1. monoclinic silicon tetrafluoride (C2/c), biaxial ε∥ = +2%, (001) plane: DD-r2SCANH theoretical min. direct gap 15.53 eV
2. CsICl6 (R-3), -4.5% biaxial strain in the (0001) plane, other dimensions held: HSE06 hybrid DFT theoretical min. direct gap 3.360 eV, median optical transition energy 5.891 eV, strain-induced change in total energy 7.451 meV/atom, average in-plane normal stress (+ tensile, − compressive) -0.811 GPa